{"compound": "o-Hf0.5Zr0.5O2(100) on a-SiO2", "system": "Zr atom (bonded to 6 O at 1.99 to 2.61 Å and 1 Cl at 3.13 Å; bonded to the added Cl; 1.5 Å into the orthorhombic Hf0.5Zr0.5O2 from the interface) at an O vacancy with added Cl (charge +3; 0.5 Å into the amorphous SiO2 from the interface) in a stack", "method": "r2SCAN ΔSCF on HSE06 geometries", "remark": "atoms' shifts narrowly missed their lab check; one small model of the interface; the alloy is an ordered stand-in", "Zr 3d core-level binding-energy shift relative to the mean line inside the defect-free orthorhombic Hf0.5Zr0.5O2 [eV]": 0.97}